DFT results

Task: estimate the r²SCAN + spin-orbit coupling + Boltzmann transport with a constant mean free path result for B1 C1 Lu1 Ni1 (P4/nmm) (r2SCAN structure) (remark: the same calculation in r2SCAN missed its lab check).
Answer: apparent carrier concentration from the magnitude of the mean Hall coefficient at 295 K 1.63 ×10²² cm⁻³ and μ<sub>Hall</sub>/ℓ (T = 295 K, MFP ℓ in nm) 1.62 cm² V⁻¹ s⁻¹